DFT results

Within LAK on r2SCAN geometries, a Ga atom (neighbours O at 1.79, 1.88 and 1.89 Å; nearest metal Zn at 2.99 Å; 1.79 Å from the defect) with the most spin in its sphere at an O vacancy (charge +1; the missing O was bonded to 2 Ga and 2 Zn; nearest metals Ga at 1.8 Å, Zn at 2.0 Å, Zn at 2.3 Å, Ga at 2.4 Å and Ga at 3.6 Å) in amorphous InGaZnO4 (cooled at 3 K/ps) (remark: a learned potential made the glass; this form is never the stable one in HSE06) is found to have a s contribution to the local spin moment in the PAW sphere of 0.070 electrons, an atomic p spin population (PAW sphere) of 0.088 electrons and a nd↑ − nd↓ in the atom's PAW sphere of 0.012 electrons.